Calculated properties

- o-phase Hf<sub>0.5</sub>Zr<sub>0.5</sub>O<sub>2</sub>(100) on an amorphous SiO<sub>2</sub> layer, O atom (bonded to 2 Hf at 2.03 to 2.34 Å and 1 Zr at 2.19 Å; 2.9 Å into the orthorhombic Hf0.5Zr0.5O2 from the interface) in a stack: HSE06 ΔSCF (remark: atoms' shifts narrowly missed their lab check; one small model of the interface; the alloy is an ordered stand-in) ΔBE(O 1s) vs. the o-Hf<sub>0.5</sub>Zr<sub>0.5</sub>O<sub>2</sub> interior mean -0.41 eV
- amorphous HfO<sub>2</sub> on an amorphous SiO<sub>2</sub> substrate, O atom (bonded to 3 Hf at 1.92 to 2.13 Å; 3.9 Å from the defect's centre; 3.2 Å into the amorphous HfO2 from the interface) at an O vacancy (charge +2; 5.5 Å into the amorphous HfO2 from the interface) in a stack: HSE06 ΔSCF (remark: atoms' shifts narrowly missed their lab check; one small model of the interface) O 1s binding energy shift relative to the average inside the defect-free amorphous HfO<sub>2</sub> 0.35 eV
- amorphous Al<sub>2</sub>O<sub>3</sub> on an amorphous InGaZnO<sub>4</sub> substrate, O atom (bonded to 1 C at 1.40 Å, 1 Ga at 2.02 Å and 1 Al at 2.03 Å; bonded to the added C; 0.2 Å into the amorphous InGaZnO4 from the interface) at C on O's site with added H (charge +4; spin moment 1 μB; 0.4 Å into the amorphous InGaZnO4 from the interface) in a stack: HSE06 ΔSCF (remark: atoms' shifts narrowly missed their lab check; one small model of the interface; the mean of any spin-split line; includes a wider rearrangement of the stack; atoms move off their sites; a lower structure may be missing) O 1s binding energy shift relative to the average inside the defect-free amorphous InGaZnO<sub>4</sub> 1.78 eV
- SiO2 on 4H-SiC(11-20), O atom (bonded to 2 Si at 1.65 Å with an angle of 123°; 0.6 Å into the amorphous SiO2 from the interface) in a stack: PBEsol ΔSCF on HSE06 geometries (remark: atoms' shifts narrowly missed their lab check; one small model of the interface) ΔBE(O 1s) vs. the amorphous SiO<sub>2</sub> interior mean -0.80 eV, initial-state ΔBE(O 1s) vs. mean line in the a-SiO<sub>2</sub> interior 0.09 eV, final-state screening component of the O 1s XPS shift from the mean line in the bulk-like region of the amorphous SiO<sub>2</sub> -0.89 eV
- amorphous InGaZnO<sub>4</sub>, O atom (neighbours Ga at 1.91 Å (which has 5 O), In at 2.10 Å (5 O), In at 2.17 Å (6 O); 2.4 Å from the defect) at an O vacancy holding one H (charge +1; as H on metal; the missing O was bonded to 1 In and 3 Ga; nearest metals Ga at 2.0 Å, Ga at 2.3 Å, Ga at 2.4 Å, In at 2.5 Å and Ga at 3.7 Å): HSE06 ΔSCF on r2SCAN geometries (remark: not checked against measurements; a learned potential made the glass; without the cell's charged background, about 0.2 eV higher per unit of positive charge) oxygen 1s core-level binding energy minus its mean value in the film without defects -0.26 eV
- hydroxylated hexagonal La2O3(0001), with 10.0 OH per nm², O atom (in CH3O3S; bonded to S; accepting an H bond from O) of the adsorbed product of the step OH* + MeSO3H → O3SMe* + H2O, coverage 0.83 per nm²: r2SCAN ΔSCF on r2SCAN+rVV10 geometries (remark: not checked against measurements; one of several forms of this termination; the surface is metastable, as it has a lower form; the product may have lower forms; a little less sure, as it converged slowly) ΔE<sub>B</sub>(O 1s) vs. S-bound O in CH3SO3H(g) -2.29 eV, final-state (screening) part of the O 1s shift (relative to O bonded to S in gaseous MeSO3H) -1.40 eV
- amorphous ZrO<sub>2</sub> on an amorphous Al<sub>2</sub>O<sub>3</sub> substrate, O atom (bonded to 2 Al at 1.81 to 1.88 Å and 1 Zr at 2.22 Å; 4.4 Å from the defect's centre; 1.5 Å into the amorphous Al2O3 from the interface) at an O vacancy (charge +2; 0.6 Å into the amorphous ZrO2 from the interface) in a stack: r2SCAN ΔSCF on HSE06 geometries (remark: atoms' shifts narrowly missed their lab check; one small model of the interface; includes a wider rearrangement of the stack) O 1s core-level shift (CLS) referenced to the same atom in the defect-free cell 0.66 eV
- In-Zn-O in the amorphous phase (In:Zn at. ratio 1:5), O atom (neighbours Zn at 1.92 Å (which has 4 O), Zn at 1.94 Å (4 O), Zn at 1.95 Å (4 O), Zn at 2.14 Å (4 O); 2.42 Å from the defect) at interstitial H (charge -1; as H on metal; nearest metals Zn at 1.6 Å, Zn at 1.7 Å, Zn at 2.7 Å, Zn at 2.7 Å and Zn at 2.8 Å): HSE06 ΔSCF on r2SCAN geometries (remark: not checked against measurements; a learned potential made the glass; usually not the lowest form at this charge; without the cell's charged background, about 0.2 eV higher per unit of positive charge) oxygen 1s core-level binding energy minus its mean value in the film without defects -0.25 eV
- hydroxylated anatase TiO<sub>2</sub>(001) surface (4.7 terminal OH/nm²), O atom (in C4H13N2OTi; bonded to H and Ti; accepting an H bond from O) of the adsorbed product of the step O-Ti(NMe2)3* + H2O → O-Ti(NMe2)2(OH)* + HNMe2 (earlier: Ti(NMe2)4 binds at O-H and loses NMe2 as HNMe2), at a coverage of 0.78/nm²: HSE06 ΔSCF on r2SCAN+rVV10 geometries (remark: not checked against measurements; the real surface's full reconstruction is left out; the product may have lower forms) O 1s binding energy shift relative to O bonded to 2 H in gas-phase H<sub>2</sub>O -3.01 eV
- amorphous HfO2 on monolayer WS2, O atom (bonded to 3 Hf at 2.05 to 2.29 Å; 6.3 Å into the amorphous HfO2 from the interface) in a stack: HSE06 ΔSCF on HSE06+D3(BJ) geometries (remark: atoms' shifts narrowly missed their lab check; one small model of the interface) ΔBE(O 1s) vs. the amorphous HfO<sub>2</sub> interior mean -0.33 eV
- α-alumina, H-H pair (H<sub>i</sub>–H<sub>i</sub>), charge +2, atom: O with 1 H at 0.99 Å and 3 Al at 1.90 to 2.03 Å, 1.0 Å from the defect: HSE06 ΔSCF on r2SCAN geometries (remark: such values missed their lab check) binding-energy shift of the O 1s photoemission peak from its position in the defect-free material 2.48 eV
- bare NiSi(010), in the setting Pnma, whose b is the shortest axis, O atom (bonded to H and C, and to Si of the surface; donating an H bond to O) of intact adsorbed hexafluoroacetylacetone (enol), coverage 0.89 per nm²: PBEsol ΔSCF on r2SCAN+rVV10 geometries (remark: not checked against measurements; the thin slab distorts; the surface is metastable, as it has a lower form) core-level O 1s binding-energy shift (relative to O bonded to H and C in gaseous Hhfac, after adding the adsorbate-free surface's work function) -1.94 eV
- metal-insulator-metal stack (amorphous HfO<sub>2</sub>, W(110) electrodes, O excess of 6.2 atoms/nm²), O atom (bonded to 2 W at 2.15 to 2.16 Å and 2 Hf at 2.21 to 2.35 Å; 1.6 Å into the amorphous HfO2 from the electrode's outer plane) in a stack: r2SCAN ΔSCF (remark: atoms' shifts narrowly missed their lab check; one small model of the interface; the stack has a lower, rebuilt form; the shift's zero is unsure by a few tenths of an eV) O 1s core-level shift with respect to the mean binding energy in a-HfO<sub>2</sub> 3–5.5 Å from the metal -0.47 eV
- cubic yttrium oxide in Ia-3, O-O pair (O<sub>i</sub>–O<sub>i</sub>), charge 0, atom: O with 1 O at 1.47 Å and 3 Y at 2.22 to 2.42 Å, part of the defect: HSE06 ΔSCF on r2SCAN geometries (remark: such values missed their lab check) binding-energy shift of the O 1s photoemission peak from its position in the defect-free material 3.06 eV
- α-cristobalite SiO<sub>2</sub>(101) with 4.9 Q³ silanols/nm², O atom (in C2H8GaHfO3; bonded to H, Hf and Ga) of the adsorbed product of the step Hf-O-H* + GaMe3 → Hf-O-GaMe2* + CH4 (earlier: HfCl4 binds at O-H and loses Cl as HCl, then H2O replaces the grafted group's Cl with OH, releasing HCl (three times)), at a coverage of 0.61/nm²: r2SCAN ΔSCF on r2SCAN+rVV10 geometries (remark: not checked against measurements; the product may have lower forms) O 1s binding energy shift relative to O bonded to 2 H in gas-phase H<sub>2</sub>O -1.63 eV, initial-state component of the O 1s binding energy shift with respect to O coordinated by 2 H atoms in gaseous H<sub>2</sub>O 0.89 eV, core-hole screening part of the O 1s CLS relative to O coordinated to 2 H in an isolated H<sub>2</sub>O molecule -2.52 eV
- In-Zn-O in the amorphous phase (In:Zn at. ratio 2:1), O atom (neighbours Zn at 2.02 Å (which has 4 O), In at 2.06 Å (5 O), In at 2.16 Å (4 O), In at 2.24 Å (6 O)), defect-free, melt-quenched sample 1: LAK ΔSCF on r2SCAN geometries (remark: not checked against measurements; a learned potential made the glass) oxygen 1s core-level binding energy minus its mean value in the film without defects 0.01 eV